Q: What does HSE06 give for Nb substituting for Ti in Hf2ZrTiO8 [P-42m] (1 in 4)?
A: The calculated largest energy gap near the Fermi level is 3.255 eV, the calculated energy separation between the highest filled and lowest empty states is 1.856 eV, the net μ$_{spin}$ per cell is 1 μ_B and the maximum local spin moment is 0.552 μ_B.